Calculated properties

We ran HSE06 on cubic Ag3FO4S [P-43m, No. 215] (at p = 16 GPa) and found that its unit-cell parameter a is 4.782 angstrom, its ρ_calc is 6.661 g/cm^3, its average distance from each atom to its closest neighbor is 1.859 angstrom, its minimum distance from O to its nearest neighbors is 1.461 angstrom, its maximum distance from O to its first-shell neighbors is 1.461 angstrom and its ΔV/V is -15.41 %. We ran HSE06 on AuLi3 [Pm-3m] and found that its heat of formation is -0.34 eV atom⁻¹.